{"compound": "LiSbAs2", "space_group": "I-42d", "method": "HSE06", "remark": "doubtful", "CBM effective mass [m0]": 0.51}
{"compound": "ε-Ag3Sn", "space_group": "#59", "system": "(001)-plane biaxial strain: +2%, cell clamped out of plane", "method": "MACE-MPA-0 (machine-learned potential)", "lowest zone-center optical phonon frequency (negative if imaginary) [cm^-1]": 47.28}
{"compound": "RuO2", "space_group": "#136", "method": "WC", "DOS near EF (about ±0.2 eV) [states/eV per atom]": 0.586}
{"compound": "Ta4SiC", "space_group": "#10", "method": "HISS", "computed bandgap [eV]": 0.00}
{"compound": "TaPd2Al", "space_group": "#123", "system": "biaxially strained by +1% in the (001) plane", "method": "MS0", "volume per atom [Å^3/atom]": 14.9}
{"compound": "kotulskite (PdTe)", "space_group": "#194", "system": "(0001)-plane biaxial strain: +1%, cell clamped out of plane", "method": "rev-vdW-DF2", "DOS near EF (about ±0.2 eV) [states/eV per atom]": 0.553, "average Fermi velocity [10⁵ m/s]": 5.515, "strain energy Es [meV atom⁻¹]": 3.139, "average of the two in-plane principal stresses (tension taken as positive) [GPa]": 2.113}
{"compound": "RbBa2TaO5", "space_group": "Immm", "method": "r²SCAN", "formation energy [eV per atom]": -2.92}
{"compound": "CrCdInF6", "space_group": "#149", "system": "cell parameters taken from MoCdInF6", "method": "HSE06", "computed bandgap [eV]": 4.41}